Calculated properties

1. Si0.58B0.33Zn0.09O1.745 glass: r2SCAN+rVV10 (remark: a learned potential made the glass) volumetric mass density 2.316 g cm⁻³, tensile modulus 48.905 GPa, mean number of nearest neighbours around a cation 3.664, mean bond length 1.581 Å, ΔEf -2.728 eV per atom
2. amorphous Fe74Al13B13: r²SCAN (remark: a learned potential made the glass) density d 6.76 g cm⁻³
3. MoSiN glass (atomic ratio Mo:Si:N = 36:17:47): r²SCAN (remark: a learned potential made the glass) density d 6.50 g cm⁻³
4. Sn0.45Ga0.37In0.18O1.72 glass: r2SCAN+rVV10 (remark: a learned potential made the glass) volumetric mass density 6.196 g cm⁻³, tensile modulus 117.658 GPa, mean number of nearest neighbours around a cation 5.362, mean bond length 2.027 Å, ΔEf -1.839 eV per atom
5. SiLaOxNy glass (Si:La = 77:23, O:N = 39:61): r2SCAN+rVV10 (remark: a learned potential made the glass) volumetric mass density 3.879 g cm⁻³, tensile modulus 128.199 GPa, mean number of nearest neighbours around a cation 4.667, mean bond length 2.014 Å, ΔEf -1.975 eV per atom
6. amorphous Sn66Ga34 oxide: r2SCAN+rVV10 (remark: a learned potential made the glass) density d 6.14 g cm⁻³
7. amorphous La56Y44 oxynitride with 26% N: r2SCAN+rVV10 (remark: a learned potential made the glass) volumetric mass density 5.672 g cm⁻³, tensile modulus 80.144 GPa, mean number of nearest neighbours around a cation 5.611, mean bond length 2.389 Å, ΔEf -3.052 eV per atom
8. SiMgOxNy glass (Si:Mg = 88:12, O:N = 68:32): a learned potential volumetric mass density 2.597 g cm⁻³, number density 78.039 atoms/nm³, mean cation co-ordination number 4.070
9. Sn0.38Zn0.34Ga0.28O1.52 glass: r2SCAN+rVV10 (remark: a learned potential made the glass) density d 6.05 g cm⁻³
10. Al0.34Ge0.31Si0.3Sr0.05O1.78 glass: r2SCAN+rVV10 (remark: a learned potential made the glass) density d 3.24 g cm⁻³
11. amorphous Fe79B13P8: r²SCAN (remark: a learned potential made the glass) density d 7.22 g cm⁻³
12. Y0.86La0.08Al0.06O1.5 glass: r2SCAN+rVV10 (remark: a learned potential made the glass) volumetric mass density 5.167 g cm⁻³, tensile modulus 115.349 GPa, mean number of nearest neighbours around a cation 6.030, mean bond length 2.278 Å, ΔEf -3.766 eV per atom
13. As0.45Se0.38S0.17 glass: r2SCAN+rVV10 (remark: a learned potential made the glass) density d 4.11 g cm⁻³
14. Sn0.52Ge0.3In0.18O1.91 glass: r2SCAN+rVV10 (remark: a learned potential made the glass) density d 6.12 g cm⁻³
15. SiLaZrOxNy glass (Si:La:Zr = 55:26:19, O:N = 65:35): r2SCAN+rVV10 (remark: a learned potential made the glass) density d 4.37 g cm⁻³
16. Ta0.78Ge0.22O2.39 glass: r2SCAN+rVV10 (remark: a learned potential made the glass) volumetric mass density 6.835 g cm⁻³, tensile modulus 90.189 GPa, mean number of nearest neighbours around a cation 5.345, mean bond length 1.920 Å, ΔEf -2.768 eV per atom